C14H28CdN2O12S2 (space group P-1); r²SCAN+rVV10; valence-band separation E_v1 − E_v2: 0.13 eV
lanthanum oxyorthosilicate (space group P2_1/c, no. 14); DFT (r2SCAN); valence-band separation E_v1 − E_v2: 0.00 eV
lutetium molybdate (space group C2/c, no. 15); DFT (r2SCAN); valence-band separation E_v1 − E_v2: 0.00 eV
Al13S21Tl3 (space group Cm, no. 8); DFT (r2SCAN); valence-band separation E_v1 − E_v2: 0.00 eV